1. bare α-Al2O3(0001), reaction GaEt3 → GaEt2* + Et* (dissociative adsorption), 1.37 nm² cell: RPBE//r2SCAN+rVV10 (remark: not checked against measurements) energy of adsorption of the unreacted species (exothermic taken as negative) -0.13 eV, reaction energy relative to the separated reactants -0.44 eV, reaction energy referenced to the separated reactants, for the most favourable site found -0.64 eV
2. amorphous oxide with a metal composition of In:Ga:Zn = 3:1:1, O atom (neighbours Ga at 1.82 Å (which has 4 O), In at 2.11 Å (6 O), In at 2.19 Å (5 O)), defect-free, quenched sample 7: HSE06 ΔSCF on r2SCAN geometries (remark: not checked against measurements; a learned potential made the glass) O 1s core-level binding energy shift relative to the O average in the defect-free film 0.63 eV